Calculated properties

ordered PtGe0.25Si0.75 [#31], neutral V_Pt (site 3 of 3), supercell size: 32 atoms, reference: pure elements by DFT-LDA (remark: doubtful: it includes the strain energy of another functional's geometry) => E_form 1.77 eV
ordered Ge0.5Si2.5N4 [#6], neutral V_N (site 1 of 8), supercell size: 28 atoms, reference: pure elements by DFT (PBE) (remark: doubtful) => E_form 4.17 eV
Ge2InSbSe5 [#156], neutral V_Se (site 1 of 5), supercell size: 36 atoms, reference: pure elements by PET-OMat-S (machine-learned potential) (remark: doubtful: it includes the strain energy of another functional's geometry) => E_form 1.15 eV
anatase (titanium dioxide), neutral O_i, O-rich environment, 30 atoms per supercell by SevenNet-l3i5 (machine-learned potential) => E_form 1.67 eV
tetragonal WSi2 [I4/mmm], neutral Si vacancy, 27-atom cell, Si-rich by DFT-LDA => E_form 2.86 eV
MoSSe [P-3m1], neutral Se vacancy, 24-atom cell, from the pure elements by DFT-LDA (remark: doubtful: it includes the strain energy of another functional's geometry) => E_form 3.03 eV
LuScSi2O7 [#5], neutral H_i, supercell size: 33 atoms, reference: pure elements by r2SCAN meta-GGA => E_form 3.08 eV
VGe3 [#223], neutral H_i, Ge-rich environment, 32 atoms per supercell by DFT-LDA (remark: doubtful: it includes the strain energy of another functional's geometry) => E_form 0.35 eV
ordered MgSn0.5Si0.5N2 [#5], neutral Mg_Si, supercell size: 32 atoms, reference: pure elements by SevenNet-l3i5 (machine-learned potential) => E_form 5.06 eV
WMoSe4 [P-6m2], neutral W-on-Se antisite (next to 3 W), 24-atom cell, from the pure elements by rev-vdW-DF2 => E_form 5.66 eV
Al4BAs5 [#8], neutral V_As (site 3 of 5), supercell size: 30 atoms, reference: pure elements by DFT (PBE) (remark: doubtful) => E_form 3.42 eV
In2GaSbAs2 [#156], neutral Ga_Sb (next to 3 Ga and 1 In), supercell size: 36 atoms, reference: pure elements by PET-OMat-S (machine-learned potential) => E_form 1.09 eV
Ga3PAs2 [#156], neutral V_P, supercell size: 24 atoms, reference: pure elements by r2SCAN+D3(BJ) (remark: doubtful: it includes the strain energy of another functional's geometry) => E_form 3.60 eV
TiWC [#156], neutral W_i, supercell size: 27 atoms, reference: pure elements by PET-MAD-S 1.6 (machine-learned potential) => E_form 8.24 eV
CsCl-type cesium bromide [#221], neutral V_Cs, Br-rich environment, 32 atoms per supercell by DFT (PBE) (remark: doubtful: it includes the strain energy of another functional's geometry) => E_form 0.30 eV
Ga5AlP2As4 [#146], neutral Al_Ga (next to 4 As), supercell size: 24 atoms, reference: pure elements by PET-OMat-S (machine-learned potential) => E_form -0.29 eV
PbSi2C3 [#186], neutral V_C (next to 4 Si), supercell size: 36 atoms, reference: pure elements by AM05 (remark: doubtful: it includes the strain energy of another functional's geometry) => E_form 3.23 eV
TiWAl6 [#123], neutral Ti_W, supercell size: 32 atoms, reference: pure elements by SCAN (remark: doubtful: it includes the strain energy of another functional's geometry) => E_form -1.24 eV
AgAl3 [#65], neutral Al_Ag, Ag-rich environment, 32 atoms per supercell by SCAN (remark: doubtful: it includes the strain energy of another functional's geometry) => E_form 0.14 eV
perovskite-type rubidium niobate [#38], neutral V_Rb, supercell size: 30 atoms, reference: pure elements by DFT (PBEsol) => E_form 4.42 eV
Ga3BAs4 [#215], neutral B_i, supercell size: 32 atoms, reference: pure elements by SevenNet-0 (machine-learned potential) => E_form 1.72 eV
Ti4C3N [#221], neutral O_i, supercell size: 32 atoms, reference: pure elements by DFT (PBEsol) => E_form 2.05 eV
Ba2LaNbO6 [C2/m], neutral O vacancy (3-fold site), 30-atom cell, from the pure elements by WC (remark: doubtful: it includes the strain energy of another functional's geometry) => E_form 6.40 eV
wurtzite zinc sulphide [#186], neutral V_S, Zn-rich environment, 36 atoms per supercell by DFT (PBEsol) => E_form 2.13 eV